DFT results

Formula  Method  Remark  Result
single adsorbed rhenium atom on bare (0001)-oriented theta-TaN terminated by its tantalum plane  transition-state theory on rev-vdW-DF2  the same calculation in r2SCAN+rVV10 missed its lab check on barriers  rate per path of hopping in the easiest direction (25 °C) 720000 s⁻¹; rate per path of hopping in the easiest direction (100 °C) 1.4e+07 s⁻¹; rate per path of hopping in the easiest direction (250 °C) 4.2e+08 s⁻¹; rate per path of hopping in the easiest direction (400 °C) 2.8e+09 s⁻¹
isolated Mn adatom on Al(111) under 1.5% biaxial compressive strain  transition-state theory on RPBE with r2SCAN+rVV10's prefactor  not checked against measurements; only a scale, as the barrier is under 3 kT  rate per path of hopping in the easiest direction (25 °C) 7.9e+11 s⁻¹; rate per path of hopping in the easiest direction (100 °C) 9.8e+11 s⁻¹; rate per path of hopping in the easiest direction (250 °C) 1.3e+12 s⁻¹; rate per path of hopping in the easiest direction (400 °C) 1.4e+12 s⁻¹
lone Au ad-atom on Rh(111)  transition-state theory on PBEsol  the same calculation in r2SCAN+rVV10 missed its lab check on barriers  rate per path of hopping in the easiest direction (25 °C) 5.2e+09 s⁻¹; rate per path of hopping in the easiest direction (100 °C) 1.6e+10 s⁻¹; rate per path of hopping in the easiest direction (250 °C) 5.4e+10 s⁻¹
isolated Co atom on Ru(0001) precovered with 1/4 monolayer of N  transition-state theory on RPBE with PBEsol's prefactor  not checked against measurements; the added element's arrangement is assumed  rate per path of hopping in the easiest direction (25 °C) 1.3e+06 s⁻¹; rate per path of hopping in the easiest direction (100 °C) 2.7e+07 s⁻¹; rate per path of hopping in the easiest direction (250 °C) 8.9e+08 s⁻¹; rate per path of hopping in the easiest direction (400 °C) 6.1e+09 s⁻¹
lone H ad-atom on Mo(211)  transition-state theory on PBEsol with r2SCAN+rVV10's prefactor  the same calculation in r2SCAN+rVV10 missed its lab check on barriers  rate per path of hopping in the easiest direction (25 °C) 1.3e+08 s⁻¹; rate per path of hopping in the easiest direction (100 °C) 1.3e+09 s⁻¹; rate per path of hopping in the easiest direction (250 °C) 1.9e+10 s⁻¹; rate per path of hopping in the easiest direction (400 °C) 8.4e+10 s⁻¹